Simulation summary

Ga2GeBi(110) surface (I-42d), 10.6-Å-thick slab; HISS; density of states within about 0.2 eV of the Fermi level: 0.280 states/eV per atom